1. adsorbate-free Ru(0001), band of the C-H stretch of CH bonded to two C and Ru (4 modes per cell) at the reacting site before the step C5H5* → C5H4* + H* (earlier: Cp is adsorbed alone), 1.0 nm² per periodic cell: GGA-PBEsol (remark: such values missed their lab check in r2SCAN+rVV10) intensity-weighted average harmonic wavenumber 3087 cm-1
2. gas-phase proton-transfer reaction Al(CH₃)₂Cl + H₂O₂ → Al(CH₃)(OOH)Cl + CH₄: CCSD(T)//ωB97X-D3(BJ) (remark: the same calculation in ωB97M-V missed its lab check on activation energies) singlet TS enthalpy relative to isolated reactants (T = 298 K) -1.2 kJ mol⁻¹
3. gas-phase formation of Hf(CH₃)₃Cl and Al(CH₃)₂Cl from Hf(CH₃)₂Cl₂ and Al(CH₃)₃ via ligand exchange: PW6B95-D3(BJ)//ωB97X-D3(BJ) (remark: not checked against measurements) enthalpy change of the reaction at 298 K 36.1 kJ mol⁻¹
4. CH₃OH(ads) on CO-precovered Mo(110) with a CO areal density of 12.5 × 10^14 cm⁻², slab cell with a surface area of 1.12 nm²: rev-vdW-DF2 adsorbate net charge from Bader charge analysis 0.11 e, work function change upon adsorption, ΔΦ -0.28 eV, harmonic ν_max of the adsorbate 3589 cm-1
5. boron nitride (BN) in F4̄3m, Li_B center: DD-RSH-CAM 300 K emission peak width (FWHM) for capture of a CBM electron by the -1 charge state 0.69 eV
6. free-standing (001) slab of antipolar orthorhombic (Pbca) Hf₀.₅Zr₀.₅O₂ with 6 cation layers, indexed on a 10.0 × 5.2 × 5.1 Å cell, Hf and Zr in alternate planes, bare, doped with 1 La for Hf and 1 interstitial H per 53 Å² cell, dopants in the middle layers: r²SCAN+rVV10 (remark: not checked against measurements) layer-resolved mean bond-vector change on doping, cation layer 1 from either surface, face-averaged 0.17 Å, layer-resolved mean bond-vector change on doping, cation layer 2 from either surface, face-averaged 0.15 Å, layer-resolved mean bond-vector change on doping, cation layer 3 from either surface, face-averaged 0.17 Å
7. surface reaction Co(Me-amd)* + O* -> Co* + CH₃NC(CH₃)(O)NCH₃* on cobalt (0001), Me-amd: N,N'-dimethylacetamidinate: rev-vdW-DF2 (remark: this method puts whole depositions too far uphill) energy of reaction with all species adsorbed separately 1.29 eV
8. gas-phase dissociation MnCp(CO)2(PF3)⁺ → MnCp(CO)(PF3)⁺ + CO: ωB97M-V//ωB97X-D3(BJ) (remark: not checked against measurements; far from the other functionals; the double hybrid and the other functionals disagree; a ground state's spin is unsure) D(0 K) 1.08 eV
9. sinoite (disilicon dinitride oxide), P_Si–C_N center, charge -1, spin 1/2, about C1 symmetry, nucleus: O with 1 Si at 1.63 Å and 1 P at 1.74 Å, 1.74 Å from the atom with the most spin: HSE (remark: this charge is never the stable one) integrated p spin density inside the atomic PAW sphere 0.115 electrons
10. bare monoclinic ZrO2(001), ordered monolayer of the amine C8H19N (R-NH2 → RNH2*, R = octyl), 3.73 molecules per nm², 1 per cell: optB88-vdW on rev-vdW-DF2 geometries (remark: this kind of calculation missed its lab check; such changes were mostly too negative; the surface may rebuild to a lower form) surface-dipole contribution to the work function change on coating (vacuum-level step, no band bending) -2.33 eV
11. ordered Hf₀.₅Zr₀.₅O₂ in Pc, W_Hf–Sr_Hf center, polar orthorhombic phase, Hf and Zr in alternate (001) planes, charge +1, spin 1/2, about C1 symmetry, nucleus: O with 1 O at 2.08 Å, 2 Zr at 2.20 to 2.33 Å and 2 Hf at 2.21 to 2.24 Å, 2.08 Å from the atom with the most spin: HSE (remark: this charge is never the stable one) isotropic hyperfine interaction with the oxygen-17 nucleus -74.0 MHz, ¹⁷O anisotropic HFCC A_aniso (A∥ = A_iso + 2A_aniso) -58.6 MHz, ¹⁷O quadrupolar coupling constant CQ -5.36 MHz, nuclear quadrupole coupling asymmetry η 0.29, ∫(ρ↑ − ρ↓) dV over the atom's Voronoi cell 0.354 electrons, l = 0 projected spin population in the atom's PAW sphere 0.011 electrons
12. hydroxylated MgO(111), with 13.1 bridging OH per nm², surface Mg atom (bonded to 5 O, and to F of the adsorbate; 1.1 Å below the adsorbate-free surface's top heavy atom; Mg-O 1.99 to 2.16 Å, Mg-adsorbate F 1.96 Å) beside reacted WF6 (split into F5OW (with O from the slab, with no bond to the surface) and F (on Mg)), coverage 1.09 per nm²: PBEsol ΔSCF on r²SCAN+rVV10 geometries (remark: its lab check passed, but had no case like this; other products may be lower) Mg 2p3/2 chemical shift referenced to the substrate's own Mg 2p3/2 line 0.37 eV
13. surface reaction AlI₂* → AlI* + I* over η2-CuAl(001) (Al/Cu termination, b < c < a setting): RPBE//rev-vdW-DF2 activation energy (Ea) relative to the adsorbed reactant state 0.17 eV
14. cubic scandium sesquioxide in Ia3̄, Li_Sc center, lattice site of multiplicity 8 and Wyckoff letter a, bonded to 6 O, bond lengths averaging 2.12 Å: HSE (remark: a charge may not be stable; the host's gap may be too narrow) (3+/2+) triple donor level above the valence band 0.30 eV, (3+/2+) triple donor level below the conduction band 5.42 eV
15. amorphous oxide with a metal composition of In:Ga:Zn = 1:3:2, O atom (bonded to 1 In and 4 Zn; to 1 In and 3 Zn without the defect; 2.82 Å from the defect) at an O vacancy (charge 0; the missing O was bonded to 1 Ga and 3 Zn; nearest metals Zn at 1.2 Å, Ga at 1.4 Å, Zn at 3.0 Å, Zn at 3.2 Å and Ga at 3.2 Å): HSE06 on r²SCAN geometries (remark: such values missed their lab check; a learned potential made the glass; includes a lasting rearrangement of the glass) NQCC C_Q for ¹⁷O 2.64 MHz
16. diamond cubic elemental silicon in Fd3̄m, Te_Si–Bi_Si center, charge 0, spin 1/2, about C3v symmetry, nucleus: Si with 4 Si at 2.35 to 2.36 Å, 5.72 Å from the atom with the most spin, mean of 6 alike: HSE (remark: probably depends on the cell's size; the isotropic part lacks core polarization) smallest-magnitude principal value of the ²⁹Si hyperfine tensor -21.2 MHz, ²⁹Si hyperfine parameter A2 (principal values ordered by magnitude) -21.2 MHz, ²⁹Si HF tensor principal value Aii (largest in magnitude) -22.2 MHz
17. the gas-phase protolysis Al(CH3O)(CH3)2 + CH3OH → Al(CH3O)2(CH3) + CH4: PW6B95-D3(BJ)//ωB97X-D3(BJ) (remark: the same calculation in ωB97M-V missed its lab check on activation energies) singlet TS enthalpy relative to isolated reactants (T = 298 K) -13.4 kJ mol⁻¹
18. amorphous In-Ga-Zn oxide (In:Ga:Zn = 1:1:2), O atom (bonded to 1 In, 1 Ga and 1 Zn; 3.25 Å from the defect) at interstitial H (charge -1; as a hydroxyl; nearest metals Ga at 2.3 Å, Zn at 2.4 Å, In at 3.0 Å, Ga at 3.1 Å and In at 3.1 Å): r²SCAN (remark: such values missed their lab check; a learned potential made the glass; it may ionize in a larger cell; metals trap two of the electrons, and in HSE06 such forms are almost never as stable as charge +1) NQCC C_Q for ¹⁷O 4.32 MHz, asymmetry parameter of the nuclear quadrupole interaction 0.28
19. quartz (silicon(IV) oxide) in P3₂21, Re_Si center, charge +2, spin 1/2, about C2 symmetry, nucleus: O with 1 Si at 1.73 Å and 1 Re at 1.77 Å, 1.77 Å from the atom with the most spin, mean of 2 alike: HSE smallest-magnitude principal value of the ¹⁷O hyperfine tensor 10.7 MHz, oxygen-17 hyperfine interaction tensor eigenvalue with the middle absolute value 12.6 MHz, oxygen-17 hyperfine interaction tensor eigenvalue farthest from zero -43.3 MHz, core-polarization contribution to the ¹⁷O isotropic hyperfine coupling constant 12.6 MHz
20. clean RuAl(110), ordered monolayer of the alkyne C10H18 (R-C≡CH → RCC* + ½ H2, R = octyl): optB88-vdW on rev-vdW-DF2 geometries (remark: this kind of calculation missed its lab check; r2SCAN+rVV10's magnetism here may be an artefact) surface density that minimises the energy per adsorbed molecule (3.19, 3.99 and 5.32 compared) 3.99 molecules/nm²
21. polar Pca2₁ phase of Hf₀.₂₅Zr₀.₇₅O₂ with 3.12 cat.% Mg and compensating vacancies on 1.56% of O sites, no applied stress, one SQS realization with cell contents Zr₂₄Hf₇MgO₆₃: HSE (remark: not checked against measurements) a-axis lattice parameter 5.255 Å, lattice constant b 5.050 Å, cell length c 5.088 Å
22. NH₂/NH-terminated β-Si₃N₄(0001) (6.0 and 6.0 nm⁻², respectively), reaction N-H* + [Cu(iPr-amd)]2 → N-Cu2(iPr-amd)* + HiPr-amd (first ligand exchange; iPr-amd = N,N'-diisopropylacetamidinato), A_cell = 1.50 nm²: HSE06-D3(BJ)//r²SCAN+rVV10 calculated thin-slab band gap including surface states before the reaction 4.14 eV, position of the slab's highest filled level on the vacuum scale prior to the reaction step -4.87 eV, slab ε_LUMO referenced to the vacuum level (before reaction) -0.73 eV, calculated E_gap (thin slab, incl. surface states, after reaction, any gas product removed) 3.64 eV, vacuum-referenced highest occupied level of the reacted slab once any volatile product has desorbed -4.38 eV, slab LUMO energy relative to vacuum after the reaction step (any gaseous product removed) -0.74 eV
23. Ag diffusion along the Σ17 (410)[001] symmetric tilt grain boundary in fcc Cu: GGA-PBEsol (remark: the same calculation in r2SCAN missed its lab check; may depend on the cell's width) activation energy Q for diffusion parallel to [001], incl. any defect formation 1.45 eV, activation energy in the easiest direction minus the bulk value -0.47 eV, activation enthalpy of s·δ·Dgb relative to volume diffusion, lowest-energy direction -1.31 eV
24. H₂O₂ on Rh(111) in the presence of preadsorbed EtCp (1.9 ligands/nm²), slab cell with a surface area of 1.57 nm²: r²SCAN+rVV10//rev-vdW-DF2 (remark: the same calculation in rev-vdW-DF2 missed its lab check on clean surfaces; an adsorbed state may be short-lived; the slab's lower magnetic state isn't used; the clean surface's cell may differ in width) shift in adsorption energy vs. the clean surface (positive if weaker) 0.04 eV
25. MgZnO₂ (Pmc21) with Cl replacing 6.25% of the O atoms, i.e. 2.6×10²¹ Cl atoms per cm³, ordered alloy, periodic array of neutral dopants, site beside 2 Mg and 2 Zn, at the undoped r2SCAN lattice, site symmetry m, no spin-orbit coupling: LAK on r²SCAN geometries (remark: the same calculation in HSE06 missed its lab check; another form is close in energy, and other methods may prefer it) Fermi energy measured from the top of the valence band 4.559 eV, blue shift of the absorption edge 1.731 eV, electron conductivity effective mass 0.598 m0, ħω_p 2.47 eV
26. amorphous InZnO_x (In/Zn = 1/3), In atom (with a share of the trapped electrons; neighbours O at 2.11, 2.21, 2.30 and 2.38 Å; nearest metal Zn at 2.86 Å; 1.42 Å from the defect) at an O vacancy with one H 4.1 Å away (charge -1; as H on metal; the missing O was bonded to 1 In and 3 Zn; the metals nearest to the vacant site are In at 1.4 Å, Zn at 1.8 Å, Zn at 2.1 Å, Zn at 2.7 Å and Zn at 3.3 Å): HSE06 on r²SCAN geometries (remark: such values missed their lab check, which had only other elements; a learned potential made the glass; it may ionize in a larger cell; metals trap two of the electrons, and in HSE06 such forms are almost never as stable as charge +1) ¹¹⁵In nuclear quadrupole coupling constant (C_Q) 180 MHz, asymmetry parameter of the nuclear quadrupole interaction 0.40
27. Si₂H₆* → 2 SiH₃* over Ni–Si-terminated NiSi(111) bearing 2.6 PF₃ per nm², slab cell with a surface area of 1.16 nm²: harmonic transition-state theory on rev-vdW-DF2 (remark: this method missed its lab check on clean surfaces' barriers; the surface itself rearranges; the layer rearranges into a higher form than its reference, and a lower one may exist; any barrier to entering the layer is left out) log10 of the unblocked reaction probability per gas-surface encounter at 300 °C (no blocking by the layer) -6.6
28. methyl alcohol adsorbed on a bare (100)-oriented TiC substrate, molecularly adsorbed at 0.82 per nm²: rev-vdW-DF2 shortest bond from adsorbate O to surface Ti 2.27 Å
29. Si3Ge (P-4m2) with S on 2.08% of the Si sites (7.5×10²⁰ cm⁻³), ordered alloy, periodic array of neutral dopants, site beside 2 Si and 2 Ge, at the undoped r2SCAN lattice, site symmetry mm2, no spin-orbit coupling: HSE06 on r²SCAN geometries (remark: not checked against measurements; another form is close in energy, and other methods may prefer it; a negative gap means that bands overlap; its carriers are neither clearly free nor bound) calculated HOMO–LUMO gap of the doped supercell over the sampled k-points -0.250 eV
30. Rh substituting for one Si atom at a depth of 5.0 Å in Si/Ti-terminated TiSi(210), b < c < a setting: rev-vdW-DF2 (remark: this method missed its lab check on pure metals) energy to replace one silicon atom with rhodium using the elemental solids as reservoirs 0.95 eV
31. the aqueous cleavage of the Ga-N bond of Ga(OH)2(H2O)-NHGa(OH)2(H2O) (a cluster model of GaN) by two HF, 3 further explicit waters, etchant at 1 mol/L, its parts already together, a path on which the metal first binds the new group: LC-ωPBE-D3(BJ)/SMD//B3LYP-D4 (remark: this method missed its lab check; includes the metal's uptake of water; the metal may hold too few waters; forms with a further bridge, which can be much lower, were left out) relative free energy of TS2 at 25 °C (Ga-F bond formation, separated reactants taken as zero) -13.5 kJ mol⁻¹
32. S_O near the interface of monolayer MoS₂ capped with amorphous HfO₂, at a depth of 1.4 Å in amorphous HfO₂ from interface 2, 3-fold coordinated by Hf: TASK (remark: one site in one model; one charge is only metastable; the glass itself may hold the carrier; includes a wider rearrangement of the stack; not converged with the cell's size; an unsure charge correction; its depth differs with its charge; the same calculation in HSE06 missed its lab check) (+6/+4) charge transition level above the VBM of monolayer MoS₂ -0.19 eV, (+5/+4) charge transition level above the VBM of monolayer MoS₂ -0.67 eV